First-principles data

compound & case & method & remark & principal ⁹Be hyperfine coupling smallest in magnitude [MHz] & ⁹Be hyperfine tensor principal value intermediate in absolute size [MHz] & ⁹Be hyperfine tensor principal value of greatest absolute size [MHz] \\
\hline
diamond (C) & Be_C-V_C complex, charge +1, spin 1/2, about Cs symmetry, nucleus: Be with 6 C at 1.95 to 2.07 Å, part of the defect, 2.03 Å from the atom with the most spin & DFT-HSE06 & may not be the lowest state of this charge & -2.00 & 6.80 & 8.18 \\